Simulation summary

With PET-OMat-S (machine-learned potential), we obtain for indium bismuth selenide (In2BiSe) (R-3m) a shear modulus (Hill average) of 8.79 GPa, a Young's modulus (Hill average) of 24.70 GPa, an elastic constant C11 of 57.06 GPa, an elastic constant C12 of 35.80 GPa, an elastic constant C13 of 37.45 GPa and an elastic constant C33 of 56.22 GPa. With DFT-HSE06, we obtain for VMnAl (I4mm) a bulk modulus of 195 GPa.